{"formula": "SiH4 on the CH3-modified NbSi2(10-12) slab (silicon termination, initial CH3 surface density 7.8 per nm²)", "case": "1.53 nm² cell", "xc": "rev-vdW-DF2", "remark": "this method missed its lab check on clean surfaces; the surface itself rearranges; the layer rearranges into a higher form than its reference, and a lower one may exist; may include a further rebuilding of the surface", "E_ads (negative if bound) [eV]": -0.27}
{"formula": "HBr adsorbed on fluorinated bixbyite In2O3(111), with 10.1 F per nm²", "case": "coverage 0.56 per nm², intact", "xc": "HSE06-D3//r2SCAN+rVV10", "remark": "not checked against measurements; one of several forms of this termination; at best metastable, as a reacted form is lower in r2SCAN+rVV10", "adsorption energy E_ads (negative = exothermic) [eV]": -0.57}
{"formula": "RuCl2(CO)3 adsorbed on Ru(0001) already carrying 7.9 NH adsorbates per square nanometre", "case": "1.02 nm² cell", "xc": "r2SCAN+rVV10//rev-vdW-DF2", "remark": "the same calculation in rev-vdW-DF2 missed its lab check on clean surfaces; the layer rearranges into a higher form than its reference, and a lower one may exist", "E_ads (negative if bound) [eV]": -4.05}
{"formula": "TaF5 on the CH3-modified TaSi2(10-12) slab (silicon termination, initial CH3 surface density 6.5 per nm²)", "case": "1.53 nm² cell", "xc": "optB88-vdW//rev-vdW-DF2", "remark": "the same calculation in rev-vdW-DF2 missed its lab check on clean surfaces; the surface itself rearranges", "E_ads (negative if bound) [eV]": -0.59}
{"formula": "Ti(CH3CH(CH3)O)4 adsorbed on Si-terminated C54-TiSi2(111) precovered with 7.7 CH3 per nm²", "case": "1.82 nm² cell", "xc": "optB88-vdW//rev-vdW-DF2", "remark": "the same calculation in rev-vdW-DF2 missed its lab check on clean surfaces; the surface itself rearranges; an adsorbed state may be short-lived", "E_ads (negative if bound) [eV]": -1.15}
{"formula": "GaMe3 adsorbed on Ge(110), with one H on each top Ge atom", "case": "coverage 0.74 per nm², intact", "xc": "r2SCAN+rVV10", "remark": "not checked against measurements", "adsorption energy E_ads (negative = exothermic) [eV]": -0.44}
{"formula": "SiMe3(NMe2) adsorbed on bare ZrN(100)", "case": "coverage 0.73 per nm², intact", "xc": "rev-vdW-DF2", "remark": "the same calculation in r2SCAN+rVV10 missed its lab check", "adsorption energy E_ads (negative = exothermic) [eV]": -1.16}
{"formula": "CO2 adsorbed on Si-terminated tetragonal WSi2(112) precovered with 12.9 O per nm²", "case": "1.24 nm² cell", "xc": "rev-vdW-DF2", "remark": "this method missed its lab check on clean surfaces; the surface itself rearranges; the layer rearranges into a higher form than its reference, and a lower one may exist; may include a further rebuilding of the surface", "E_ads (negative if bound) [eV]": -0.78, "weakening of adsorption relative to the clean surface (positive if weaker) [eV]": 0.21}
{"formula": "acetic acid adsorbed on fluorinated α-Al2O3(1-102), with 8.2 terminal F and 8.2 bridging F per nm²", "case": "coverage 0.82 per nm², intact", "xc": "ωB97M-V//r2SCAN+rVV10", "remark": "not checked against measurements; the surface is metastable, as it has a lower form; a bond of the surface opens", "adsorption energy E_ads (negative = exothermic) [eV]": -2.48}
{"formula": "NO adsorbate on molybdenum (110) with ethylbenzene preadsorbed at an areal density of 1.7 nm⁻²", "case": "1.75 nm² cell, PhEt: ethylbenzene", "xc": "r2SCAN+rVV10//rev-vdW-DF2", "remark": "the same calculation in rev-vdW-DF2 missed its lab check on clean surfaces; the search may have missed a lower arrangement of the layer", "E_ads (negative if bound) [eV]": -4.09}
{"formula": "CO2 on hydroxyl-covered wurtzite ZnO(0001), bridging OH density 5.6 nm⁻²", "case": "coverage 0.92 per nm², intact", "xc": "RPBE-D3//r2SCAN+rVV10", "remark": "not checked against measurements; the slab has an unscreened polarization field; a bond of the surface opens", "adsorption energy E_ads (negative = exothermic) [eV]": -1.12}
{"formula": "CH3CH2OH/Pt(111) adsorption system", "xc": "optB88-vdW//rev-vdW-DF2", "remark": "the same calculation in rev-vdW-DF2 missed its lab check", "E_ads (negative if bound) [eV]": -0.73, "formation energy referenced to gas-phase CH4, H2O and H2 [eV]": 0.91}